Relaxed structures from a DFT study of Se on As's site at the Ga core of the 90° Shockley partial in GaAs (F-43m)

They can include metastable forms and reference structures, such as a clean host or a free molecule. Learned potentials proposed many of the starting structures, and made any amorphous part.

The defect in the dipole's cell (As287Ga288Se, charge +1), relaxed in r2SCAN:
576
Lattice="19.6274 -19.6999 0.0151 21.968 19.6999 -0.0305 0 0 16.0337" pbc="T T T"
Ga 22.719 -15.994 0.009
As 15.679 -13.529 0.01
As 22.622 -13.539 0.007
Ga 18.001 -12.708 0.011
As 10.98 -10.251 0.021
As 17.969 -10.248 0.008
Ga 20.29 -9.434 0.006
As 20.325 -6.975 0.006
As 27.201 -6.994 -0.001
Ga 22.643 -6.154 0.002
Ga 29.504 -6.203 0.018
Ga 8.591 -6.123 0.013
Ga 15.703 -6.141 0.002
As 8.497 -3.665 0.01
As 22.765 -3.693 0
As 29.561 -3.746 0.012
Ga 3.803 -2.865 0.011
Ga 18.195 -2.867 0.002
Ga 25.085 -2.865 -0.008
As 18.534 -0.422 0.002
Ga 1.098 0.418 0.02
Ga 7.891 0.411 0.049
As 35.444 2.828 0.003
As 21.146 2.873 -0.005
Ga 23.477 3.71 -0.007
Ga 37.755 3.713 -0.013
Ga 16.658 3.762 -0.006
As 30.602 6.106 0.03
As 16.716 6.193 0.003
As 23.584 6.164 -0.003
Ga 19.01 6.996 -0.004
Ga 25.914 6.977 0.001
Ga 32.938 6.959 0
As 12.133 9.412 -0.015
As 19.025 9.441 0.002
As 25.947 9.437 -0.002
Ga 14.43 10.206 0.024
Ga 21.322 10.267 -0.007
Ga 28.272 10.259 0.009
As 21.279 12.721 -0.01
As 28.243 12.724 -0.007
Ga 16.686 13.465 -0.01
Ga 23.581 13.544 -0.013
As 23.468 15.999 -0.023
Ga 18.846 16.8 -0.021
As 3.441 -0.415 0.075
Ga 30.587 3.62 0.085
As 14.403 12.644 0.067
Ga 31.871 -3.017 0.215
Ga 13.96 0.632 0.239
As 32.428 -0.627 0.724
Ga 11.68 0.689 1.144
As 34.721 -0.616 1.741
As 12.237 -3.556 1.849
Ga 12.173 -6.056 1.95
As 28.791 -0.477 1.948
Ga 24.331 0.427 1.932
As 10.972 2.934 1.899
Ga 8.702 7.007 1.943
As 16.98 -16.814 2.011
Ga 19.285 -15.983 2.015
As 19.169 -13.531 2.012
As 26.046 -13.51 1.99
Ga 14.471 -12.743 2.016
Ga 21.475 -12.714 2.009
As 14.466 -10.26 2.01
As 21.439 -10.26 2.007
As 28.306 -10.263 1.988
Ga 30.614 -9.51 2
Ga 9.816 -9.394 2.03
Ga 16.802 -9.434 2.015
Ga 23.741 -9.435 2.006
As 30.605 -7.083 2.007
As 16.842 -6.965 2.019
As 23.769 -6.983 2.005
As 9.825 -6.899 2.015
Ga 19.18 -6.154 2.012
Ga 26.074 -6.177 2
As 5.016 -3.673 2.025
As 19.309 -3.693 2.016
As 26.166 -3.72 1.997
Ga 35.103 -3.036 2.007
Ga 21.647 -2.858 2.001
Ga 28.47 -2.934 2.012
Ga 7.332 -2.797 2.046
Ga 14.69 -2.822 1.985
As 21.975 -0.41 1.984
Ga 17.512 0.422 2.034
Ga 39.268 0.433 1.971
As 4.237 2.873 1.999
As 17.722 2.876 2.002
As 24.64 2.874 1.986
Ga 34.155 3.574 2.008
Ga 20.029 3.704 2.002
Ga 27.012 3.671 1.997
Ga 6.491 3.75 1.962
Ga 13.213 3.835 1.955
As 27.089 6.14 2
As 34.101 6.075 1.995
As 13.273 6.247 1.998
As 20.131 6.157 2.002
Ga 29.437 6.943 2.04
Ga 15.58 6.989 2.007
Ga 22.44 6.99 2.001
As 15.582 9.423 2.024
As 22.472 9.447 2
As 29.462 9.431 2.014
Ga 17.872 10.243 2.007
Ga 24.787 10.271 2
As 17.83 12.689 2.006
As 24.758 12.732 1.995
Ga 20.115 13.525 1.995
Ga 27.074 13.566 1.999
As 20.002 15.978 1.983
Ga 22.28 16.818 1.98
As 21.954 19.274 1.985
Ga 32.889 -6.304 2.114
As 15.209 -0.406 2.056
Ga 4.631 0.426 2.063
As 31.708 2.772 2.137
As 32.852 -3.873 2.239
As 7.019 -0.346 2.186
Ga 31.034 0.397 2.454
Se 11.783 -0.376 3.634
Ga 11.151 -2.865 3.927
As 38.072 -0.429 3.913
Ga 27.647 0.405 3.902
Ga 35.689 0.416 3.879
Ga 9.857 3.8 3.94
As 9.85 6.228 3.939
As 20.438 -16.822 4.017
Ga 22.728 -15.993 4.021
As 15.675 -13.541 4.015
As 22.617 -13.544 4.014
Ga 17.999 -12.718 4.014
Ga 24.908 -12.723 4.008
As 10.98 -10.263 4.027
As 17.971 -10.259 4.013
As 24.865 -10.278 4.007
Ga 27.16 -9.482 3.997
Ga 13.303 -9.391 4.006
Ga 20.291 -9.442 4.011
As 20.329 -6.984 4.01
As 27.158 -7.048 4.005
As 13.324 -6.898 3.985
Ga 29.466 -6.337 4.011
Ga 22.642 -6.156 4.007
Ga 15.683 -6.115 4.021
Ga 8.667 -6.021 4.028
As 29.459 -3.921 4
As 36.234 -3.768 4.031
As 22.762 -3.7 4.002
As 15.785 -3.646 4.032
As 8.669 -3.501 4.031
Ga 3.779 -2.877 4.019
Ga 25.076 -2.877 3.998
Ga 18.171 -2.849 4.017
As 3.439 -0.422 4.019
As 25.348 -0.424 3.972
Ga 1.121 0.423 3.995
Ga 20.879 0.425 4.021
Ga 14.142 0.458 4.05
As 28.15 2.828 4.024
As 14.288 2.909 3.954
As 21.159 2.874 4.003
As 35.415 2.859 3.996
As 7.58 2.987 3.992
Ga 16.6 3.698 4.001
Ga 23.492 3.705 3.995
Ga 37.753 3.701 3.978
As 16.685 6.148 4.011
As 23.598 6.166 4
Ga 32.94 6.943 4.008
Ga 12.138 7.018 4.002
Ga 18.987 6.967 4.005
Ga 25.928 6.988 4.001
As 12.129 9.443 4.009
As 19.012 9.417 4.006
As 25.969 9.458 4
Ga 14.439 10.194 4.037
Ga 21.31 10.253 4.004
Ga 28.3 10.297 4.01
As 21.27 12.708 3.999
As 28.3 12.784 3.999
Ga 16.686 13.482 4.018
Ga 23.571 13.533 3.996
As 23.452 15.987 3.986
Ga 18.848 16.819 3.98
As 18.526 -0.405 4.075
Ga 30.57 3.611 4.132
As 30.596 6.097 4.073
As 14.421 12.622 4.078
Ga 31.667 -3.045 4.243
Ga 8.054 0.593 4.258
As 31.153 -0.641 4.771
Ga 10.261 0.596 5.371
As 28.85 -0.625 5.761
As 34.775 -0.48 5.927
Ga 39.246 0.421 5.928
As 10.957 2.911 5.906
As 16.958 -16.823 6.016
Ga 19.27 -15.995 6.02
As 19.159 -13.54 6.022
As 26.045 -13.508 6.023
Ga 14.508 -12.701 6.019
Ga 21.468 -12.723 6.02
As 21.431 -10.268 6.018
As 28.309 -10.265 6
As 14.484 -10.233 6.007
Ga 30.609 -9.485 6.029
Ga 9.816 -9.399 6.031
Ga 16.817 -9.424 6.015
Ga 23.732 -9.446 6.01
As 30.602 -7.056 6.038
As 16.855 -6.964 6.011
As 23.755 -6.996 6.013
As 9.824 -6.905 6.031
Ga 19.19 -6.153 6.013
Ga 26.06 -6.207 6.01
Ga 12.17 -6.063 6.008
As 26.127 -3.76 6.01
As 4.994 -3.7 6.015
As 19.319 -3.697 6.009
As 12.23 -3.562 6.024
Ga 28.425 -3.029 5.985
Ga 21.656 -2.864 6.009
Ga 35.076 -2.944 6.018
Ga 7.295 -2.81 6.03
As 21.989 -0.417 6.016
Ga 24.308 0.438 5.996
As 4.233 2.878 6.012
As 17.7 2.87 6.012
As 24.623 2.883 6.008
Ga 13.243 3.724 5.986
Ga 20.021 3.692 6.003
Ga 26.978 3.699 6.001
Ga 34.234 3.691 6.038
Ga 6.497 3.752 6.021
As 20.126 6.15 6.008
As 13.258 6.168 5.992
As 27.078 6.16 6.013
As 34.154 6.154 6.011
Ga 8.709 6.998 5.962
Ga 15.558 6.962 6.019
Ga 22.438 6.978 6.004
Ga 29.421 6.971 6.049
As 15.574 9.402 6.038
As 22.469 9.436 6.006
As 29.455 9.449 6.023
Ga 17.869 10.222 6.011
Ga 24.784 10.257 6.005
As 17.838 12.667 6.01
As 24.749 12.717 5.999
Ga 20.115 13.53 6.002
Ga 27.063 13.545 5.999
As 20.003 15.988 5.988
Ga 22.284 16.827 5.989
As 21.971 19.286 5.964
Ga 32.897 -6.292 6.092
Ga 14.649 -2.784 6.052
As 6.758 -0.397 6.09
Ga 4.47 0.417 6.052
Ga 17.332 0.428 6.069
As 32.865 -3.859 6.172
As 14.922 -0.331 6.204
As 31.908 2.824 6.151
Ga 32.549 0.442 6.46
As 10.201 -0.402 7.664
Ga 10.805 -2.79 7.934
As 25.507 -0.423 7.937
Ga 27.9 0.417 7.897
Ga 35.928 0.392 7.882
Ga 9.874 3.765 7.929
As 20.43 -16.824 8.026
Ga 22.72 -15.995 8.026
As 15.679 -13.529 8.027
As 22.623 -13.539 8.023
Ga 18.001 -12.708 8.028
Ga 24.905 -12.682 8.015
As 10.98 -10.252 8.039
As 17.969 -10.248 8.025
As 24.878 -10.239 8.015
Ga 13.312 -9.416 8.014
Ga 20.289 -9.434 8.022
Ga 27.182 -9.442 8.004
As 20.324 -6.975 8.023
As 27.201 -6.994 8.016
As 13.353 -6.94 7.992
Ga 22.642 -6.154 8.019
Ga 29.504 -6.203 8.035
Ga 8.589 -6.124 8.037
Ga 15.703 -6.14 8.016
As 36.225 -3.794 8.004
As 8.496 -3.667 8.039
As 15.83 -3.681 8.012
As 22.765 -3.693 8.017
As 29.561 -3.746 8.029
Ga 3.804 -2.865 8.033
Ga 18.193 -2.867 8.016
Ga 25.085 -2.865 8.009
As 18.533 -0.422 8.015
As 38.223 -0.436 7.965
Ga 1.103 0.418 8.035
Ga 20.857 0.425 7.998
As 35.444 2.828 8.02
As 7.631 2.879 8.001
As 21.145 2.872 8.012
As 28.186 2.856 7.982
As 14.369 3.004 8.014
Ga 23.476 3.709 8.009
Ga 37.755 3.713 8.004
Ga 16.651 3.758 8.019
As 30.602 6.105 8.047
As 9.844 6.198 7.958
As 16.714 6.19 8.023
As 23.584 6.164 8.014
Ga 12.138 6.982 7.995
Ga 19.008 6.995 8.015
Ga 25.913 6.976 8.018
Ga 32.938 6.958 8.017
As 12.133 9.411 8.003
As 19.024 9.44 8.019
As 25.946 9.437 8.015
Ga 14.429 10.205 8.043
Ga 21.321 10.266 8.01
Ga 28.271 10.258 8.028
As 21.279 12.721 8.007
As 28.242 12.723 8.012
Ga 16.686 13.464 8.007
Ga 23.581 13.544 8.005
As 23.469 16 7.994
Ga 18.846 16.8 7.996
As 3.448 -0.414 8.091
Ga 7.905 0.403 8.078
Ga 30.587 3.619 8.102
As 14.403 12.644 8.085
Ga 31.87 -3.017 8.232
Ga 13.885 0.629 8.298
As 32.428 -0.627 8.741
Ga 11.647 0.615 9.334
As 34.721 -0.616 9.758
As 12.241 -3.572 9.876
Ga 24.329 0.427 9.947
As 10.973 2.933 9.916
As 16.98 -16.813 10.028
Ga 19.285 -15.983 10.031
As 19.169 -13.531 10.029
As 26.045 -13.507 10.004
Ga 14.471 -12.742 10.033
Ga 21.475 -12.714 10.026
As 14.465 -10.258 10.026
As 21.439 -10.259 10.024
As 28.307 -10.263 10.003
Ga 30.614 -9.509 10.017
Ga 9.815 -9.391 10.047
Ga 16.801 -9.432 10.031
Ga 23.741 -9.435 10.022
As 30.605 -7.083 10.024
As 16.839 -6.962 10.035
As 23.768 -6.983 10.022
As 9.826 -6.899 10.035
Ga 19.178 -6.152 10.028
Ga 26.073 -6.177 10.017
Ga 12.175 -6.054 9.963
As 5.019 -3.67 10.044
As 19.306 -3.691 10.032
As 26.165 -3.72 10.014
Ga 35.104 -3.035 10.024
Ga 21.644 -2.858 10.017
Ga 28.469 -2.934 10.029
Ga 14.684 -2.807 9.997
As 28.789 -0.476 9.965
As 21.973 -0.41 9.998
Ga 17.506 0.416 10.047
Ga 39.269 0.434 9.987
As 4.236 2.873 10.015
As 17.723 2.872 10.021
As 24.639 2.873 10.003
Ga 34.154 3.575 10.025
Ga 20.026 3.702 10.02
Ga 27.011 3.67 10.013
Ga 6.489 3.755 9.978
Ga 13.214 3.827 9.987
As 27.089 6.139 10.017
As 34.101 6.076 10.012
As 13.273 6.242 10.018
As 20.131 6.156 10.019
Ga 8.704 7.006 9.959
Ga 15.577 6.988 10.027
Ga 22.439 6.989 10.018
As 15.582 9.422 10.042
As 22.472 9.447 10.017
As 29.462 9.431 10.031
Ga 17.872 10.243 10.024
Ga 24.786 10.272 10.018
As 17.831 12.689 10.023
As 24.758 12.732 10.012
Ga 20.115 13.525 10.012
Ga 27.075 13.569 10.019
As 20.002 15.978 10
Ga 22.281 16.818 9.997
As 21.956 19.275 10
Ga 32.889 -6.304 10.131
Ga 7.337 -2.794 10.084
As 15.216 -0.398 10.074
Ga 4.641 0.426 10.081
Ga 29.436 6.943 10.058
As 7.026 -0.34 10.217
As 31.708 2.772 10.154
As 32.853 -3.873 10.256
Ga 31.033 0.397 10.471
As 11.76 -0.364 11.654
Ga 11.183 -2.751 11.932
As 38.073 -0.428 11.929
Ga 27.645 0.405 11.919
Ga 35.69 0.417 11.895
Ga 9.856 3.804 11.943
As 20.437 -16.822 12.034
Ga 22.728 -15.993 12.037
As 15.675 -13.539 12.032
As 22.617 -13.543 12.03
Ga 17.999 -12.716 12.031
Ga 24.908 -12.722 12.023
As 10.981 -10.262 12.043
As 17.97 -10.257 12.03
As 24.865 -10.277 12.024
Ga 27.16 -9.482 12.013
Ga 13.303 -9.388 12.023
Ga 20.29 -9.44 12.028
As 20.326 -6.982 12.027
As 27.158 -7.048 12.021
As 13.323 -6.898 12.001
Ga 29.466 -6.336 12.027
Ga 22.64 -6.155 12.024
Ga 15.68 -6.11 12.037
Ga 8.668 -6.004 12.044
As 29.459 -3.921 12.017
As 36.235 -3.767 12.048
As 22.759 -3.699 12.019
As 15.779 -3.643 12.046
As 8.695 -3.494 12.048
Ga 3.778 -2.876 12.035
Ga 25.074 -2.877 12.014
Ga 18.164 -2.848 12.034
As 3.439 -0.421 12.032
As 25.345 -0.424 11.989
Ga 1.122 0.424 12.01
Ga 20.88 0.423 12.037
As 28.149 2.828 12.041
As 14.291 2.873 11.971
As 21.16 2.874 12.018
As 35.415 2.86 12.012
As 7.573 3 12.007
Ga 16.587 3.689 12.016
Ga 23.491 3.705 12.011
Ga 37.753 3.703 11.995
As 16.685 6.142 12.027
As 9.848 6.233 11.958
As 23.598 6.166 12.016
Ga 32.94 6.944 12.025
Ga 12.137 7.02 12.019
Ga 18.984 6.965 12.021
Ga 25.928 6.989 12.018
As 12.129 9.445 12.025
As 19.012 9.415 12.023
As 25.969 9.458 12.017
Ga 21.309 10.252 12.021
Ga 28.299 10.3 12.026
As 21.27 12.707 12.016
As 28.304 12.785 12.016
Ga 16.687 13.482 12.035
Ga 23.57 13.533 12.013
As 23.451 15.987 12.003
Ga 18.848 16.82 11.996
As 18.532 -0.406 12.087
Ga 14.057 0.404 12.056
Ga 30.57 3.611 12.149
As 30.596 6.098 12.089
Ga 14.439 10.196 12.054
As 14.421 12.624 12.095
Ga 31.667 -3.045 12.259
Ga 8.059 0.611 12.301
As 31.152 -0.64 12.788
Ga 10.3 0.603 13.328
As 28.849 -0.624 13.778
As 34.775 -0.48 13.943
Ga 39.246 0.422 13.944
As 10.943 2.92 13.922
As 16.958 -16.822 14.033
Ga 19.27 -15.994 14.036
As 19.16 -13.539 14.038
As 26.043 -13.503 14.041
Ga 14.507 -12.699 14.037
Ga 21.468 -12.723 14.036
As 21.431 -10.267 14.035
As 28.309 -10.262 14.018
As 14.483 -10.229 14.025
Ga 30.609 -9.483 14.045
Ga 9.816 -9.396 14.046
Ga 16.816 -9.422 14.033
Ga 23.733 -9.446 14.027
As 16.853 -6.962 14.027
As 23.755 -6.996 14.029
As 9.826 -6.903 14.044
Ga 19.188 -6.152 14.031
Ga 26.06 -6.207 14.027
Ga 12.171 -6.055 14.024
As 26.126 -3.76 14.027
As 4.994 -3.7 14.03
As 19.316 -3.696 14.026
As 12.228 -3.566 14.023
Ga 28.425 -3.029 14.002
Ga 21.654 -2.864 14.026
Ga 35.077 -2.944 14.034
Ga 7.297 -2.812 14.025
As 21.987 -0.417 14.035
Ga 24.307 0.438 14.015
As 4.23 2.878 14.029
As 17.703 2.869 14.024
As 24.622 2.883 14.025
Ga 13.232 3.719 13.977
Ga 20.022 3.692 14.019
Ga 26.978 3.699 14.018
Ga 6.492 3.759 14.033
As 20.127 6.15 14.024
As 13.259 6.165 14.006
As 27.078 6.16 14.03
As 34.154 6.155 14.028
Ga 8.707 7.001 13.978
Ga 15.557 6.962 14.031
Ga 22.438 6.978 14.02
As 22.469 9.436 14.022
As 29.456 9.45 14.039
Ga 17.869 10.222 14.027
Ga 24.784 10.257 14.021
As 17.838 12.668 14.026
As 24.749 12.716 14.015
Ga 20.115 13.53 14.018
Ga 27.063 13.546 14.012
As 20.002 15.988 14.005
Ga 22.283 16.827 14.005
As 21.971 19.287 13.98
As 30.602 -7.054 14.055
Ga 32.897 -6.291 14.109
Ga 14.641 -2.786 14.072
As 6.744 -0.401 14.105
Ga 4.462 0.417 14.07
Ga 17.343 0.426 14.081
Ga 34.234 3.692 14.054
Ga 29.421 6.972 14.065
As 15.575 9.402 14.054
As 32.865 -3.858 14.189
As 14.952 -0.337 14.195
As 31.908 2.825 14.168
Ga 32.549 0.442 14.476
As 10.173 -0.401 15.64
Ga 10.804 -2.783 15.921
Ga 27.9 0.417 15.914
Ga 35.928 0.392 15.899
Ga 9.87 3.773 15.936
As 20.429 -16.824 16.044
Ga 24.904 -12.682 16.034
As 24.878 -10.239 16.034
Ga 13.312 -9.414 16.035
Ga 27.182 -9.441 16.022
As 13.351 -6.936 16.011
As 36.225 -3.794 16.021
As 15.831 -3.683 16.03
As 25.508 -0.423 15.955
As 38.223 -0.435 15.981
Ga 20.858 0.425 16.019
As 7.628 2.884 16.014
As 28.187 2.857 15.999
As 14.371 3.018 16.017
As 9.843 6.204 15.978
Ga 12.139 6.984 16.005
